Simulation summary

At the r²SCAN level, In2CrTeO8 [Cmmm] shows a constant-volume specific heat capacity at 298 K of 0.413 J g⁻¹ K⁻¹.

According to r²SCAN, ScNbCo2Bi2 [Pmn21] (at 300 K) has a median mean free path (MFP) of heat-conducting phonons of 70 nm, a median speed of heat-carrying phonons of 2.3 km s⁻¹ and a thermal-conductivity-weighted median phonon lifetime of 28 ps.

At the r²SCAN level, barytocalcite barium calcium carbonate shows a constant-volume specific heat capacity at 298 K of 0.545 J g⁻¹ K⁻¹.

At the r2SCAN + SOC level, BaAgScSe2S [Cmcm] shows an intrinsic Seebeck coefficient at 600 K of 99 μV/K and an intrinsic Seebeck coefficient at 900 K of 37 μV/K.